First-principles data

tetragonal BiOI by r²SCAN+D4 => rigidity modulus 20 GPa, tensile modulus 50 GPa
CaYSbTe (space group P4/mmm), (001) surface by r²SCAN+rVV10 => γ_surf 0.57 J/m^2
triclinic Al15 Ir1 O40 Ti8 (space group P1) by DD-r²SCANH with spin-orbit coupling => calculated Eg 3.61 eV
monoclinic Ni1 Pt1 W1 (space group C2/c), (1 0 0) facet, no spin by r2SCAN => γ_surf 2.42 J/m^2
tetragonal Co1 Ni2 Pt1 Si8 (space group P4/mmm), point defect H_i by r2SCAN (remark: in a cell of 12 atoms) => binding energy of a single interstitial H atom -1.37 eV, partial atomic volume of a single added H atom 3.8 Å^3
CsLa4Zn2GeAsO5 (space group P2/m) by r2SCAN => heat of formation -2.42 eV atom⁻¹
Li2Si4O9 (space group P-1) by HSE06 => calculated lowest direct bandgap 7.11 eV
NbMn2Co4Sn4 (space group P4/mmm) by r2SCAN => heat of formation 0.09 eV atom⁻¹
orthorhombic Co1 Ni1 O4 Si1 (space group Imma) by r²SCAN+U => maximum local magnetic moment 2.61 μB, saturation magnetization 0.00 T, lowest energy among non-FM spin configurations, referenced to FM -1 meV per magnetic atom
chalcopyrite ZnSnN2 (space group I-42d) by r²SCAN+rVV10 => net magnetic moment μ 0.00 μ_B/atom
cubic Bi1 Rh2 (space group Fm-3m) by r2SCAN => B0 150 GPa
Ag3AsSe4 (space group Pmn21) by r2SCAN => rigidity modulus 11 GPa, tensile modulus 30 GPa